First-principles data

Q: What does HSE06@PBE give for alpha-germanium(IV) nitride (+2% uniaxial strain parallel to [0001])?
A: The calculated smallest direct gap is 3.417 eV.

Q: What does MACE-MPA-0 (machine-learned potential) give for BaCaHf2O6 in P4/mmm?
A: The min. optical phonon freq. at Γ (imag. as negative) is -133.3 cm-1.